{"compound": "NaH", "space_group": "Fm3̄m", "method": "HSE06@PBE", "calculated E_g [eV]": 4.9}
{"compound": "B2PSb", "space_group": "P3m1", "method": "DFT-r2SCAN", "calculated E_g [eV]": 0.5}
{"compound": "In2GaP2As", "space_group": "Imm2", "system": "(010) surface, 12.3 Å film", "method": "HSE06@PBE", "calculated E_g [eV]": 1.5}
{"compound": "(112̄0)-oriented Ta₂AsP surface", "space_group": "P6̄m2", "system": "6.6 Å film", "method": "AM05", "calculated E_g [eV]": 0.0}
{"compound": "CaCdF4", "space_group": "P4/mmm", "system": "(101) surface, 12.7 Å film", "method": "WC", "calculated E_g [eV]": 4.1}
{"compound": "LaZnSbO", "system": "slab model of the (100) surface, about 8 Å thick (on the ordered crystal's own axes)", "method": "DFT-HSE06", "calculated E_g [eV]": 1.2}
{"compound": "Ga₄Al₃InP₈", "space_group": "Pm", "method": "DFT-PBEsol", "calculated E_g [eV]": 1.4}
{"compound": "(100)-oriented PdP₂ surface", "space_group": "C2/c", "system": "8.8 Å film", "method": "DFT-r2SCAN", "calculated E_g [eV]": 0.0, "lab value": "bulk PdP2 (C2/c): band gap = 0.65 eV"}